crystal & system & functional & remark & result \\
\hline
amorphous InGaZnO4 (cooled at 3 K/ps) & metal with a share of the trapped electrons at an O vacancy (charge 0) & HSE06 ΔSCF on r2SCAN geometries & not checked against measurements; a learned potential made the glass & average Ga 2p binding energy shift for 19 sites occupied by Ga, with respect to the Ga average in the defect-free film -0.42 eV; minimum Ga 2p core-level shift (CLS) across 19 Ga sites, referenced to the mean Ga binding energy in the defect-free film -0.99 eV; Ga 2p BE shift vs. the defect-free film's Ga mean (highest of 19 sites occupied by Ga) 0.09 eV; Ga 2p binding energy shift scatter (1σ, 19 sites where the selected atom is Ga) 0.29 eV \\
amorphous SiO2 with 4.1 OH per nm² & reaction [C2H3O2]* + MoOF4 → F* + [C2H3O2]MoOF3 at a full inhibitor layer of acetic acid (bound by AcOH + OH* → C2H3O2* + H2O; 3.4 per nm²), less one molecule per cell,, 1.45 nm² cell, gas at 10 Pa & transition-state theory on r2SCAN+rVV10 & not checked against measurements; one patch of a glass that a learned potential made; the slab has a lower form; with estimated vibrations & Arrhenius activation energy for desorption of the gaseous product at 400 °C 0.86 eV; base-10 logarithm of the Arrhenius A factor for release of the gaseous product from the surface, in s⁻¹, at 400 °C 19.3; log10(k$_{des}$/s⁻¹) of the gaseous product at 400 °C 12.8 \\